{"formula": "otherwise H-covered Si(110)", "case": "reaction C2H4(g) → C2H4* (addition to dangling bonds; one C atom bonds to each site) at two top atoms that face each other across a trough (bare Ge and bare Ge), 1.25 nm² cell", "xc": "r2SCAN+rVV10", "remark": "this method missed its lab check on barriers", "activation barrier from the adsorbed state [eV]": 0.18, "ΔE‡ measured from the infinitely separated reactants [eV]": -0.25, "activation energy for the back reaction [eV]": 1.99, "maximum uphill energy along the reaction pathway, from any state to any later one [eV]": 0.18}
{"formula": "amorphous Ga-Zn mixed oxide with a molar Ga-to-Zn ratio of 1:2", "case": "O atom (bonded to 2 Ga and 2 Zn; 3.75 Å from the defect) at interstitial H (charge -1; as a hydroxyl; nearest metals Zn at 2.4 Å, Zn at 2.5 Å, Ga at 2.6 Å, Zn at 2.7 Å and Ga at 3.2 Å)", "xc": "LAK on r2SCAN geometries", "remark": "such values missed their lab check; a learned potential made the glass; the structure isn't a minimum in HSE06; metals trap two of the electrons, and in HSE06 such forms are almost never as stable as charge +1; includes a lasting rearrangement of the glass", "NQCC C_Q for ¹⁷O [MHz]": -2.92}